r2SCAN shifted to the HSE06 gap gives Ta$_2$Mg$_2$CuO$_8$ (space group C2/c) an energy at which direct absorption first reaches 1 per micrometre of 3.54 eV, a computed absorption threshold measured from the band-gap energy of 0.03 eV, an energy at which direct absorption first reaches 10 per micrometre of 5.49 eV, an α at 589 nm (direct transitions only) of 0.00 per μm and an ideal solar cell efficiency η (thickness L = 0.5 μm, direct absorption) of 0.9 %.
r2SCAN gives Y$_5$LaP$_6$ (space group C2/m) a mean Bader charge on lanthanum atoms of 1.69 e, a mean Bader charge on yttrium atoms of 1.87 e and a mean Bader charge on phosphorus atoms of -1.84 e.
r2SCAN gives FeW$_3$Ta$_4$ (space group Pmmm) a G of 99.2 GPa, an E of 262 GPa, a Poisson's ratio of 0.32, a density ρ of 17 g cm⁻³, a modulus of hydrostatic compression of 241 GPa and a universal elastic anisotropy index of 0.10.
HSE06 gives Rb2H2Se (space group C2/c) a computed minimum vertical gap between the valence and conduction bands of 4.27 eV and a computed E$_g$ (with SOC) of 4.07 eV.
r2SCAN predicts that LaCrB4 (space group Pbam) has a computed band gap of 0.0 eV.
r2SCAN predicts that Sn$_2$Al$_3$PdMg$_3$ (space group P$\bar{6}$2m) has an interband contribution to ε$_2$ at 3 eV of 21 and an interband contribution to ε$_2$ at 5 eV of 5.1.
r2SCAN gives PtRhNb$_2$ (space group I4/mmm) a spectral width of the hyperbolic regime of 0.00 eV and an average interband contribution to Im(ε) in the 800–2500 nm range of 22.
r2SCAN gives CaGa4Al (space group P6/mmm) a computed band gap of 0.0 eV.
r2SCAN+rVV10 gives BaSiP$_2$ (space group C2/c) an average Bader volume per Ba atom of 26.7 Å³, an average Bader volume per Si atom of 8.8 Å³ and an average Bader volume per P atom of 31.3 Å³.
r2SCAN+U predicts that cobalt(III) oxide (space group R$\bar{3}$) has a mean Bader charge on cobalt atoms of 1.51 e and a mean Bader charge on oxygen atoms of -1.01 e.
r2SCAN gives TiHf$_2$C$_3$ (space group P$\bar{3}$m1) an interband contribution to ε$_2$ at 0.5 eV of 27, an interband contribution to ε$_2$ at 0.75 eV of 32, an interband contribution to ε$_2$ at 1 eV of 25, an interband contribution to ε$_2$ at 1.25 eV of 20, an interband contribution to ε$_2$ at 1.5 eV of 17 and an interband contribution to ε$_2$ at 2 eV of 15.
r2SCAN with spin–orbit coupling gives K2Au(HF2)F4 (space group P-1) an electronic band gap at the r2SCAN+SOC level of 2.98 eV.
r2SCAN+U predicts that NiSn2F6 (space group C2/c) (remark: elastically unstable) has a C44 of 3.7 GPa, a C55 of 6.1 GPa, a C66 of -26.8 GPa, a C15 of -0.9 GPa, a C25 of -0.1 GPa and a C35 of 1.4 GPa.
r2SCAN+rVV10 predicts that BiAg$_2$RbBr$_6$ (space group R3) has a Bi quadrupolar coupling magnitude of 24.7 MHz and a highest Bi NQR frequency of 4.12 MHz.
r2SCAN+U shifted to the HSE06 gap gives MnLiK$_2$O$_4$ (space group C2/m) a RI at 589 nm (along b) of 1.85, a refractive index at 589 nm for light polarized at 16° to a of 1.85 and a 589 nm refractive index for polarization 16° off the c-axis of 1.87.
r2SCAN shifted to the HSE06 gap predicts that CaGeF (space group R$\bar{3}$m) has a refractive index perpendicular to the c axis at 589 nm of 3.79 and a n (E ∥ c, λ = 589 nm) of 3.33.
r2SCAN+rVV10 gives PtLa$_4$AsTe$_2$ (space group P2/m) a mean Bader charge on lanthanum atoms of 1.58 e, a mean Bader charge on platinum atoms of -1.92 e, a mean Bader charge on arsenic atoms of -1.76 e and a mean Bader charge on tellurium atoms of -1.32 e.
r2SCAN shifted to the HSE06 gap predicts that Pd$_3$Mg$_2$O$_8$ (space group C2/m) has an energy at which direct absorption first reaches 1 per micrometre of 2.89 eV, a computed absorption threshold measured from the band-gap energy of 0.18 eV, an energy at which direct absorption first reaches 10 per micrometre of 3.19 eV, an α at 589 nm (direct transitions only) of 0.00 per μm and an ideal solar cell efficiency η (thickness L = 0.5 μm, direct absorption) of 5.5 %.
r2SCAN gives TiSnSb (space group Fddd) an electronic density of states N(E$_F$) with SO coupling of 0.52 per eV per atom.
r2SCAN predicts that the Mössbauer hyperfine parameters of 193Ir in In$_3$IrY$_3$Ge$_2$ (space group P$\bar{6}$2m) has an Ir Mössbauer shift δ (w.r.t. Ir metal) of 0.06 mm/s.
r2SCAN predicts that AlCoFeSi (space group Pmmm) has a L* of 73, an a* value of 0.00, a CIE b* of 4 and a CIELAB chroma of 4.
r2SCAN predicts that Cu$_4$CaP$_2$ (space group P4$_2$/mnm) has a maximum ρλ over the transport axes of 45.7 ×10⁻¹⁶ Ω m².
r2SCAN predicts that Sn$_5$Ni$_3$Ca$_2$ (space group Cmc2$_1$) has a mean Bader charge on calcium atoms of 1.34 e, a mean Bader charge on nickel atoms of -0.65 e and a mean Bader charge on tin atoms of -0.14 e.
HSE06 predicts that Bi11O16(PO4) (space group P1) has a computed band gap of 2.3 eV.
r2SCAN+rVV10 gives AuCuRb$_2$Br$_2$Cl$_4$ (space group I4/mmm) an energy spacing of the two uppermost valence bands of 0.92 eV.
r2SCAN gives InMn$_4$Ti$_5$ (space group P4/mmm) an average Bader volume per Ti atom of 10.9 Å³, an average Bader volume per Mn atom of 17.4 Å³ and an average Bader volume per In atom of 23.2 Å³.
r2SCAN predicts that Ga$_2$Cu$_2$MgCa (space group P$\bar{3}$m1) has a L* of 78, an a* value of 16, a CIE b* of -3 and a CIELAB chroma of 16.
r2SCAN gives ZrPuSr$_2$N$_4$ (space group P2/m) a μ$_{0M}$ of 0.38 T.
r2SCAN+rVV10 gives InRb$_2$Br$_5$ (space group I4mm) a V$_{zz}$(Rb) of 0.92 ×10²¹ V/m², an EFG asymmetry (Rb) of 0.43, a Rb quadrupolar coupling magnitude of 2.97 MHz, a highest Rb NQR frequency of 1.53 MHz, a V$_{zz}$(In) of 4.14 ×10²¹ V/m² and an EFG asymmetry (In) of 0.00.
r2SCAN gives Al$_3$Pd$_2$Sm (space group P6/mmm) a Sm 5d projected DOS at the Fermi level (states/eV per Sm atom) of 0.61, a Pd 4d projected DOS at the Fermi level (states/eV per Pd atom) of 0.21 and an Al 3p projected DOS at the Fermi level (states/eV per Al atom) of 0.38.
r2SCAN predicts that Sn$_2$FeLa$_8$ (space group C2/m) has an electron occupation of the 5d subshell per lanthanum atom of 2.3, a centre of gravity of the occupied La 5d states with respect to the Fermi energy of -1.40 eV, an electron occupation of the 4f subshell per lanthanum atom of 0.2, a centre of gravity of the occupied La 4f states with respect to the Fermi energy of -1.04 eV, an electron occupation of the 3d subshell per iron atom of 6.8 and a centre of gravity of the occupied Fe 3d states with respect to the Fermi energy of -1.75 eV.
r2SCAN predicts that La3Rh3Te4 (space group I-43d) has an average Bader volume per La atom of 21.6 Å³, an average Bader volume per Rh atom of 20.8 Å³ and an average Bader volume per Te atom of 30.1 Å³.